DFT results

crystal; symmetry; method; remark; SrCaCo4Ga4–SrCaCo4B4 mixing energy (F222 endmembers as reference) [meV per atom]
SrCaCo4Ga3B; No. 5; SCAN+rVV10; doubtful: it includes the strain energy of another functional's geometry; 10.86